Calculated properties

Crystal; Symmetry; System; Method; DOS within ~0.2 eV of EF [states/eV per atom]
RhPt2Ni2Al5 (1 1 0); P4/mmm; 6.2 Å thick film; PBEsol; 0.437
HfZrMo; -; slab cut parallel to the (100) plane, thickness ≈ 8 Å; HSE06; 0.916
TiNb; -; (110) film, about 14 Å thick, with Ta for the outermost Nb; HSE06; 1.333
Co2ZnSi (1 1 0); Fm-3m; 7.9 Å thick film; vdW-DF-cx; 0.813
WNi3 (0001); P63/mmc; 4.2 Å thick film; LDA; 0.839
Sc4RhPd2Au (10-10); R-3m; 5.3 Å thick film; HSE06; 0.542
LaRuAsO (1 0 0); P4/nmm; 8.2 Å thick film; v2-sregTM; 0.404
In2TeSe (11-20); R-3m; 4.2 Å thick film; LDA; 0.508